Q: What does phonons alone in r2SCAN, at 300 K give for ordered YGa0.5Al2.5 in #38 (spin-orbit: if heavy)?
A: The resistivity due to phonon scattering at 300 K, calculated with the r2SCAN functional and any correction for spin-orbit interaction is 17.19 μΩ cm and the electron mean free path λ at 300 K (r2SCAN, with any SOC correction) is 11.6 nm.

Task: estimate the phonons alone in r2SCAN, at 300 K result for Ca2LiPd3 in #166 (spin-orbit: if heavy).
Answer: resistivity due to phonon scattering at 300 K, calculated with the r2SCAN functional and any correction for spin-orbit interaction 11.12 μΩ cm and electron mean free path λ at 300 K (r2SCAN, with any SOC correction) 17.2 nm

Q: What does phonons alone in r2SCAN, at 300 K give for Na2BaO in I4/mmm (spin-orbit: if heavy)?
A: The resistivity due to phonon scattering at 300 K, calculated with the r2SCAN functional and any correction for spin-orbit interaction is 8.58 μΩ cm and the electron mean free path λ at 300 K (r2SCAN, with any SOC correction) is 34.5 nm.

Task: estimate the the Boltzmann equation for a metal (on r2SCAN's electron-phonon coupling, with PBEsol's spin-orbit correction) result for Hf3O2 in #167 (spin-orbit: if heavy).
Answer: resistivity due to phonon scattering at 300 K, calculated with the r2SCAN functional and any correction for spin-orbit interaction 60.27 μΩ cm, ρph(300 K) along the best-conducting direction (r2SCAN, SOC-corrected where applicable) 43.24 μΩ cm, resistivity anisotropy ρ_max/ρ_min (r2SCAN, with any spin-orbit correction) 1.74, electron mean free path λ at 300 K (r2SCAN, with any SOC correction) 10.4 nm, Drude scattering time τ at 300 K 23.1 fs and r2SCAN square-wire resistivity ρ (w = 8 nm, T = 300 K, any SOC correction included) 78.7 μΩ cm

Q: What does phonons alone in r2SCAN, at 300 K give for B2InMg2 in #194 (spin-orbit: if heavy)?
A: The resistivity due to phonon scattering at 300 K, calculated with the r2SCAN functional and any correction for spin-orbit interaction is 10.70 μΩ cm and the electron mean free path λ at 300 K (r2SCAN, with any SOC correction) is 14.9 nm.

Task: estimate the phonons alone in r2SCAN, at 300 K result for FSiY in #63 (spin-orbit: if heavy).
Answer: resistivity due to phonon scattering at 300 K, calculated with the r2SCAN functional and any correction for spin-orbit interaction 45.25 μΩ cm and electron mean free path λ at 300 K (r2SCAN, with any SOC correction) 9.3 nm

Q: What does phonons alone in r2SCAN, at 300 K give for NiP2 in Pnnm (spin-orbit: if heavy)?
A: The resistivity due to phonon scattering at 300 K, calculated with the r2SCAN functional and any correction for spin-orbit interaction is 17.79 μΩ cm and the electron mean free path λ at 300 K (r2SCAN, with any SOC correction) is 27.2 nm.

Q: What does phonons alone in r2SCAN, at 300 K give for Be2C2Sc in #164 (spin-orbit: if heavy)?
A: The resistivity due to phonon scattering at 300 K, calculated with the r2SCAN functional and any correction for spin-orbit interaction is 11.32 μΩ cm and the electron mean free path λ at 300 K (r2SCAN, with any SOC correction) is 9.7 nm.

Q: What does the Boltzmann equation for a metal (on r2SCAN's electron-phonon coupling, with PBEsol's spin-orbit correction) give for PdTe in R3m (spin-orbit: if heavy)?
A: The resistivity due to phonon scattering at 300 K, calculated with the r2SCAN functional and any correction for spin-orbit interaction is 34.93 μΩ cm, the ρph(300 K) along the best-conducting direction (r2SCAN, SOC-corrected where applicable) is 17.76 μΩ cm, the resistivity anisotropy ρ_max/ρ_min (r2SCAN, with any spin-orbit correction) is 3.81, the electron mean free path λ at 300 K (r2SCAN, with any SOC correction) is 6.4 nm, the Drude scattering time τ at 300 K is 10.6 fs and the r2SCAN square-wire resistivity ρ (w = 8 nm, T = 300 K, any SOC correction included) is 26.4 μΩ cm.

Task: estimate the phonons alone in r2SCAN, at 300 K result for N2ScTi in #166 (spin-orbit: if heavy).
Answer: resistivity due to phonon scattering at 300 K, calculated with the r2SCAN functional and any correction for spin-orbit interaction 14.99 μΩ cm and electron mean free path λ at 300 K (r2SCAN, with any SOC correction) 6.9 nm

Q: What does phonons alone in r2SCAN, at 300 K give for Sr4O3 in R-3m (spin-orbit: if heavy)?
A: The resistivity due to phonon scattering at 300 K, calculated with the r2SCAN functional and any correction for spin-orbit interaction is 60.39 μΩ cm and the electron mean free path λ at 300 K (r2SCAN, with any SOC correction) is 11.9 nm.

Task: estimate the phonons alone in r2SCAN, at 300 K result for Ca2Ga2HN2Na in #139 (spin-orbit: if heavy).
Answer: resistivity due to phonon scattering at 300 K, calculated with the r2SCAN functional and any correction for spin-orbit interaction 17.40 μΩ cm and electron mean free path λ at 300 K (r2SCAN, with any SOC correction) 19.2 nm